Simulation summary

Q: What does r²SCAN+rVV10 give for Bi3 Rh1 Sr1 (Pmn21, no. 31)?
A: The real relative permittivity (n² − k²) at 633 nm is 2.0 and the dielectric loss factor ε″ at 633 nm wavelength is 20.

Task: estimate the DFT (r2SCAN) result for Ga2 Mo1 Nb2 (P4/mbm, no. 127).
Answer: real relative permittivity (n² − k²) at 633 nm 7.8 and dielectric loss factor ε″ at 633 nm wavelength 25